[RPBE] Zr substituting for Al at the Σ5 (210)[001] symmetric tilt grain boundary in NiAl with the CsCl structure, 1 solute atom per 0.73 nm² (remark: not checked against measurements): E_seg,min (from a substitutional site in bulk NiAl, negative if bound) = -1.25 eV
[RPBE] Cl replacing Al at the coincidence interface of NiAl(110) with O-terminated α-quartz SiO2(0001), solute coverage 1 atom per 1.74 nm², 15:8 coincidence cell, 30° rotation, SiO2 strained 2.9% and 0.8% (remark: not checked against measurements; an idealized interface, with no sites tried inside the SiO2; the partner has distorted; a lower, rearranged form isn't counted; the solute relaxes over 1 Å off that site): E_seg,min (from a substitutional site in bulk NiAl, negative if bound) = -3.64 eV